Compound & Symmetry & Case & Theory & Result & experimental value \\
\hline
CdAl4P4S & I-4, No. 82 & - & DFT-r2SCAN & electronic permittivity by r2SCAN 7.27 & - \\
LuYCu2O4 & P-3m1, No. 164 & - & DFT-r2SCAN & volume 14.9 Å³/atom & - \\
Be4TeO7 & P6_3mc, No. 186 & temperature: 300 & Boltzmann equation in r2SCAN & mean lattice thermal conductivity in r2SCAN at 300 K 56.55 W/(m K); lattice thermal conductivity in its worst direction at 300 K by the Boltzmann equation in r2SCAN 51.05 W/(m K); ratio of the best direction's lattice thermal conductivity to the worst's at 300 K by the Boltzmann equation in r2SCAN 1.16; mean width of the phonons, as a share of their frequency, in r2SCAN at 300 K 0.3 %; share of the lattice thermal conductivity that is tunnelling between modes at 300 K by the Boltzmann equation in r2SCAN 0.58 % & - \\
TaS2 & P21/m & - & rev-vdW-DF2 & density 7.02 g/cm³; energy above competing phases 16 meV/atom; states at Fermi level 0.31 per eV per atom & TaS2 (trigonal): density = 7.1 g/cm³ (powder, pyknometric) \\
Cs4Te3S3 & P2_1, No. 4 & - & a fit to the RPA's screening (on r2SCAN's bands) & inverse range of the screening 1.13 Å⁻¹ & - \\
KUS3 & Pnma, No. 62 & - & r2SCAN with independent particles and HSE06's gap, at long wavelengths & long-wave birefringence by independent particles 0.016; long-wave refractive index by independent particles 2.75 & - \\
CaZn2Al2 & I4/mmm, No. 139 & - & DFT-r2SCAN & resistivity at 300 K of a square wire 8 nm wide in r2SCAN 20.7 μΩ cm & - \\
Cr3TiN4 & P-6m2, No. 187 & - & DFT-r2SCAN & volume 8.4 Å³/atom & - \\
Sr3NdF9 & P4mm, No. 99 & - & DFT-r2SCAN & formation energy -4.25 eV/atom & - \\
NiPt3H2 & P-3m1, No. 164 & - & DFT-r2SCAN & density 16.98 g/cm³; cohesive energy 4.40 eV/atom; states at Fermi level 0.655 per eV per atom & - \\
CuTiO3 & P-1, No. 2 & gap: HSE06, wavelength: 193, thickness: 500 & r2SCAN+U & calculated Kane energy of the transition across the least direct gap 0.00 eV & - \\
CuPd3O4 & Pnnm, No. 58 & temperature: 300 & Boltzmann equation in PET-MAD, on a structure that the potential relaxed and DFT didn't & mean lattice thermal conductivity at 300 K by the Boltzmann equation in a learned potential 35.72 W/(m K); lattice thermal conductivity in its best direction at 300 K by the Boltzmann equation in a learned potential 39.41 W/(m K); lattice thermal conductivity in its worst direction at 300 K by the Boltzmann equation in a learned potential 32.59 W/(m K); ratio of the best direction's lattice thermal conductivity to the worst's at 300 K by the Boltzmann equation in a learned potential 1.21; mean lattice thermal conductivity with one isotope of each element at 300 K by the Boltzmann equation in a learned potential 37.94 W/(m K); mean width of the phonons, as a share of their frequency, at 300 K by the Boltzmann equation in a learned potential 0.64 % & - \\
LaGa(BO3)2 & R-3, No. 148 & - & DFT-r2SCAN & net magnetic moment 0.00 μB/atom & - \\
Ca3V2O8 & P21/c & temperature: 300 & DFT-HSE06 & lattice thermal conductivity in its best direction at 300 K by the Boltzmann equation in HSE06 2.36 W/(m K); mean lattice thermal conductivity with one isotope of each element at 300 K by the Boltzmann equation in HSE06 1.95 W/(m K); share of the heat-carrying phonons' scattering that is by four-phonon collisions at 300 K by the Boltzmann equation in HSE06 22.9 %; free path beyond which half of the heat is carried at 300 K by the Boltzmann equation in HSE06 9.2 nm; lattice thermal conductivity along a at 300 K by the Boltzmann equation in HSE06 1.92 W/(m K); lattice thermal conductivity along b at 300 K by the Boltzmann equation in HSE06 1.59 W/(m K) & Ca3V2O8 (R3c): thermal conductivity = 0.014 W/(cm K) (single crystal) \\
BaS8 & C2 & - & DFT-r2SCAN & volume 32.4 Å³/atom & - \\
PbTi3O7 & C2/c, No. 15 & - & DFT-r2SCAN & calculated band gap 2.41 eV & - \\